the gas-phase reaction Hf(NiPr2)4 → Hf(NiPr2)3 + NiPr2; a collision-limit estimate on PBE0-D3(BJ) (remark: not checked against measurements; the functionals disagree widely); log10 of an upper bound on the high-pressure rate constant in s⁻¹ (200 °C): -15.6; log10 of an upper bound on the high-pressure rate constant in s⁻¹ (300 °C): -9.1; log10 of an upper bound on the high-pressure rate constant in s⁻¹ (400 °C): -4.5